DFT results

We ran r²SCAN and HSE06 on CuY2O4 in Cmce, No. 64 and found that its electronic permittivity is 4.46, its ionic permittivity is 9.84, its refractive index is 2.11, its birefringence is 0.261, its reflectance below the gap is 0.128 and its electronic polarisability is 11.2 Å³ per formula unit. We ran r2SCAN meta-GGA on InScBi2O6 in R3, No. 146 and found that its electronic permittivity is 5.36, its ionic permittivity is 28.6, its refractive index is 2.32, its birefringence is 0.075, its reflectance below the gap is 0.157 and its electronic polarisability is 20.0 Å³ per formula unit. We ran HSE06 hybrid DFT on wulfenite (PbMoO4) in I41/a and found that its electronic permittivity is 4.63, its refractive index is 2.15, its birefringence is 0.073, its reflectance below the gap is 0.134 and its electronic polarisability is 11.7 Å³ per formula unit. Measurements on PbMoO4 (I41/a) find a refractive index of 2.38 (scheelite type, single crystal, at 633 nm) and a size of the birefringence of 0.122 (wulfenite, at 589 nm). When niobium oxytriiodide in C2, No. 5 is calculated with HSE06 hybrid DFT, the electronic permittivity is 5.94, the refractive index is 2.44, the birefringence is 0.179, the reflectance below the gap is 0.175 and the electronic polarisability is 23.2 Å³ per formula unit. When Nb2SrKO6F in Immm, No. 71 is calculated with HSE06 hybrid DFT, the electronic permittivity is 3.43, the refractive index is 1.85, the birefringence is 0.198, the reflectance below the gap is 0.089 and the electronic polarisability is 17.8 Å³ per formula unit. When NbFeMg2O6 in R3, No. 146 is calculated with r²SCAN+U and HSE06, the electronic permittivity is 4.44, the ionic permittivity is 16.4, the refractive index is 2.11, the birefringence is 0.056, the reflectance below the gap is 0.127 and the electronic polarisability is 13.5 Å³ per formula unit. When Sb3O4Cl in P2/c, No. 13 is calculated with HSE06 hybrid DFT, the electronic permittivity is 4.53, the refractive index is 2.13, the birefringence is 0.096, the reflectance below the gap is 0.130 and the electronic polarisability is 18.9 Å³ per formula unit. When Rh2MnSe4 in Fd-3m, No. 227 is calculated with HSE06 hybrid DFT, the electronic permittivity is 11.7, the refractive index is 3.42, the birefringence is 0.000, the reflectance below the gap is 0.299 and the electronic polarisability is 27.1 Å³ per formula unit. When Ba2CaCuGa2F14 in C2/c is calculated with r²SCAN and HSE06, the electronic permittivity is 2.27, the ionic permittivity is 6.78, the refractive index is 1.51, the birefringence is 0.009, the reflectance below the gap is 0.041 and the electronic polarisability is 19.1 Å³ per formula unit. When Hg2TeBr3 in P2_1/c, No. 14 is calculated with r²SCAN and r²SCAN+rVV10, the electronic permittivity is 6.01, the ionic permittivity is 10.9, the refractive index is 2.45, the birefringence is 0.371, the reflectance below the gap is 0.177 and the electronic polarisability is 27.5 Å³ per formula unit. We ran HSE06 hybrid DFT on Fe3Ba2O8 in P-1, No. 2 and found that its electronic permittivity is 5.39, its refractive index is 2.32, its birefringence is 0.728, its reflectance below the gap is 0.158 and its electronic polarisability is 25.9 Å³ per formula unit. We ran r²SCAN and r²SCAN+rVV10 on SiSeS in P21/c and found that its electronic permittivity is 4.75, its ionic permittivity is 1.30, its refractive index is 2.18, its birefringence is 0.350, its reflectance below the gap is 0.138 and its electronic polarisability is 9.95 Å³ per formula unit. When CdCu2GeTe2S2 in Fmm2, No. 42 is calculated with HSE06 hybrid DFT, the electronic permittivity is 8.67, the refractive index is 2.95, the birefringence is 0.161, the reflectance below the gap is 0.243 and the electronic polarisability is 32.9 Å³ per formula unit. When PdTb2BaO5 in P4/mbm, No. 127 is calculated with HSE06 hybrid DFT, the electronic permittivity is 4.69, the refractive index is 2.17, the birefringence is 0.102, the reflectance below the gap is 0.136 and the electronic polarisability is 16.5 Å³ per formula unit. When RuBiCaO6 in P-31c, No. 163 is calculated with HSE06 hybrid DFT, the electronic permittivity is 5.79, the refractive index is 2.41, the birefringence is 0.752, the reflectance below the gap is 0.170 and the electronic polarisability is 18.1 Å³ per formula unit. When CrB2F8 in C2/c, No. 15 is calculated with r²SCAN+U and HSE06, the electronic permittivity is 1.87, the ionic permittivity is 2.18, the refractive index is 1.37, the birefringence is 0.032, the reflectance below the gap is 0.024 and the electronic polarisability is 7.18 Å³ per formula unit.